clean Pd(111), ordered monolayer of the phosphonic acid C6H7O3P (R-PO(OH)2 → RPO3H* + ½ H2, R = phenyl); r2SCAN+rVV10 on rev-vdW-DF2 geometries (remark: this kind of calculation missed its lab check; r2SCAN+rVV10's magnetism here may be an artefact; at one density or more, without spin, though the layer may be magnetic); grafting density σ with minimum energy per molecule (σ = 3.81, 4.36 or 5.09): 3.81 molecules/nm²